Crystal; Space group; Theory; Colour CIELAB (L*); Colour CIELAB (a*); Colour CIELAB (b*); Colour CIELAB (C*)
Ba2AuZn; #38; r2SCAN; 82; 1; 18; 18
SrLaTe2; #164; r2SCAN+rVV10; 43; 6; -11; 13
CeCu2Zn3; #191; r2SCAN; 83; -2; 17; 17
Y3Si2; Immm; r2SCAN; 73; 1; 1; 1
MoRh2Pt; #40; r2SCAN; 85; 0.00; -4; 4
CaYRu2Si4; #6; r2SCAN; 70; 0.00; 0.00; 0.00
Ta6MoPd; I4/mmm; r2SCAN; 82; 1; 3; 3
HfNi2Ir; P4/mmm; r2SCAN; 81; 0.00; -4; 4
ScMoCr4; #216; r2SCAN; 85; 0.00; 3; 3
LaCu9Ag2; #166; r2SCAN; 81; 3; 3; 5
MgZn4Ge; #216; r2SCAN; 93; -1; 1; 1
Nd2ScSi2; P4/mbm; r2SCAN; 74; -2; 1; 2
NbRh2Zn; #59; r2SCAN; 80; -1; 0.00; 1
Nb12Sn3Bi; #47; r2SCAN; 79; 1; 1; 1
In3Ga2Bi2; #12; r2SCAN+rVV10; 90; 0.00; -1; 1
BaRhAuSb2; P4/nmm; r2SCAN+rVV10; 71; 5; 2; 5
Ta3Nb2Mo2; #166; r2SCAN; 80; 1; 1; 1
LaCuAsP; #139; r2SCAN; 70; 4; -3; 5
Ca6Sb2ON; #225; r2SCAN; 50; -4; -16; 16
Mg5Ir2Cu; Pbam; r2SCAN; 81; 3; 3; 4
U3Si; Pm-3m; r2SCAN; 84; 2; 5; 5
AuCu3-type USn3; -; r2SCAN; 85; 0.00; 3; 3
YbNb(BO3)2; #148; r2SCAN; 39; 1; -2; 2
HfZrFeNi; #216; r2SCAN; 76; -1; 6; 6